Simulation summary

rev-vdW-DF2 on r²SCAN+rVV10 geometries run on porous low-k organosilicate glass (SiCOH) with two methyl groups per three Si atoms (simulated as Si27C18O45H54), reaction Si-O + CH3OH → Si-OCH3 + H-O of one molecule with one Si-O bond, at one 1.63 Å bond selected for a low product energy, attacked Si coordinated by 3 O and 1 C, leaving O by 2 Si, Si–O–Si angle 138° (remark: the same calculation in r2SCAN+rVV10 missed its lab check on reaction energies; the glass is a bond-switching model) finished: ΔrE relative to the infinitely separated molecule and glass, negative if exoergic = -0.45 eV
rev-vdW-DF2 run on the reaction Al(CH3)3* + CuCl* → Al(CH3)3Cl* + Cu* on Al/Cu-terminated η2-CuAl(001) (axes b < c < a) (remark: this method puts whole depositions too far uphill) finished: ΔEr (each adsorbed species calculated separately) = 0.47 eV
RPBE//rev-vdW-DF2 run on elementary step SiI2* → SiI* + I* on the Si-terminated (10-12) surface of NbSi2 at a preadsorbed Si coverage of 15.6 nm⁻², in-plane cell area 1.53 nm² (remark: not checked against measurements; the surface itself rearranges; the layer rearranges into a lower form than its reference; an adsorbed state may be short-lived; the layer has a lower arrangement that the search missed; the layer is metastable) finished: ΔEr (each adsorbed species calculated separately) = -0.55 eV
r²SCAN+rVV10//rev-vdW-DF2 run on SiHCl3* → SiHCl2* + Cl*, Ni/Si-terminated NiSi(111), 0.6 iPr-dad nm⁻² precoverage, 1.54 nm² cell, iPr-dad: 1,4-diisopropyl-1,4-diazabutadiene (remark: not checked against measurements) finished: ΔEr (each adsorbed species calculated separately) = -1.70 eV
rev-vdW-DF2 on r²SCAN+rVV10 geometries run on amorphous GeS2, reaction Ge-S + HBr → Ge-Br + H-S of one molecule with one Ge-S bond, lowest found in a search over such bonds (remark: the same calculation in r2SCAN+rVV10 missed its lab check on reaction energies; a learned potential made the glass; the attacked bond doesn't fully break) finished: ΔrE relative to the infinitely separated molecule and glass, negative if exoergic = -1.02 eV
RPBE//rev-vdW-DF2 run on formation of Hf(CH3)* and CH4* from Hf(CH3)2* and H* on the silicon-terminated HfSi(210) surface (indexed with b < c < a) (remark: this method puts whole depositions too far uphill) finished: ΔEr (each adsorbed species calculated separately) = 0.28 eV
r²SCAN+rVV10 run on (0001) face of beta-Si3N4 carrying 6.0 NH2 and 6.0 NH groups per square nanometer, etch step (*N)2(*NH)Hf(NH2) + HF(g) → (*N)2(*NH)HfF + NH3(g) (HF replacing NH2; Hf in place of the reacting Si atom; the site also has a dative bond to *NH), simulation cell of 1.50 nm² (remark: not checked against measurements) finished: ΣE(isolated products) − ΣE(isolated reactants) = -1.38 eV, reaction energy from separated reactants to adsorbed products = -1.85 eV, desorption energy E_des of the volatile product = 0.46 eV
r²SCAN+rVV10//rev-vdW-DF2 run on C–SiI bond scission in cyclo[CH(SiI)CHCHCHCH]* giving (Cp)* + SiI* on Si/Ti-terminated C54-TiSi2(131) (lattice axes a < b < c) (remark: not checked against measurements) finished: ΔEr (each adsorbed species calculated separately) = -1.40 eV
r²SCAN+rVV10 run on otherwise clean Ge(001)-2×1, reaction SiH2Cl* → SiHCl* + H* (decomposition of an adsorbed fragment; the group's H moves to a surface Ge atom that is bonded to its site, and its Si atom bonds to a surface Ge atom that is bonded to its site) at neighbouring atoms of two dimers in one row (Ge-SiH2Cl and Ge-Cl), 2.56 nm² cell (remark: not checked against measurements; the reference surface relaxed to a lower form) finished: reaction energy to the product, at the best site found = -0.14 eV
RPBE//rev-vdW-DF2 run on reaction N2H4* → NH2NH* + H* on Ru(0001) precovered with 1.3 COD per nm², 1.59 nm² cell, cod: 1,5-cyclooctadiene (remark: not checked against measurements) finished: ΔEr (each adsorbed species calculated separately) = -0.61 eV
optB88-vdW//rev-vdW-DF2 run on loss of CH3CH(CH2)CH3 from adsorbed Zr(CH3CH(CH2)CH3)I3, giving ZrI3* + CH3CH(CH2)CH3* on Al-terminated D023-ZrAl3(110) (remark: this method puts whole depositions too far uphill) finished: ΔEr (each adsorbed species calculated separately) = 0.14 eV
RPBE//r²SCAN+rVV10 run on α-cristobalite SiO2(101) with 4.9 single Si-OH groups per nm², reaction O-Zr(NMe2)3* + OH → O-Zr(NMe2)2(OH)* + NMe2 (ligand's substitution by a radical; following O-H* + Zr(NMe2)4 → O-Zr(NMe2)3* + HNMe2; the grafted Zr is bonded to one O and one OH of the surface), A = 1.63 nm² per surface cell (remark: not checked against measurements; the starting surface has a lower form) finished: energy change on going from the separated reactants to the separated products = -2.12 eV
r²SCAN+rVV10//rev-vdW-DF2 run on reaction Al(N(CH3)2)2(CH3)* → Al(N(CH3)2)(CH3)* + N(CH3)2* on Al-terminated Al3Ti(110) precovered with 8.6 C per nm², in-plane cell area 1.4 nm² (remark: this method puts whole depositions too far uphill; the surface itself rearranges; the layer rearranges into a lower form than its reference; the layer has a lower arrangement that the search missed; may include a further rebuilding of the surface) finished: ΔEr (each adsorbed species calculated separately) = -0.51 eV
optB88-vdW//rev-vdW-DF2 run on Rh(cyclo[CCH2CH2CHCHCH2CH2CH])(a) → Rh(a) + cyclo[CCH2CH2CHCHCH2CH2CH](a) on the Rh(211) facet precovered by O at 15.0 per nm², in-plane cell area 1.07 nm² (remark: this method puts whole depositions too far uphill; the surface itself rearranges; the layer rearranges into a higher form than its reference, and a lower one may exist; the search may have missed a lower arrangement of the layer) finished: ΔEr (each adsorbed species calculated separately) = 0.40 eV
optB88-vdW//rev-vdW-DF2 run on the reaction SiH2F2* → SiH2F* + F* on Si-terminated Mo5Si3(110) (remark: not checked against measurements) finished: ΔEr (each adsorbed species calculated separately) = -0.06 eV
rev-vdW-DF2 run on the reaction Al(C2H5)2(EtCp)* → Al(C2H5)2* + (EtCp)* on Al-terminated Ni2Al3(10-11) (remark: this method puts whole depositions too far uphill; an adsorbate's ring lies on the surface, and has nearly left its metal) finished: ΔEr (each adsorbed species calculated separately) = -0.52 eV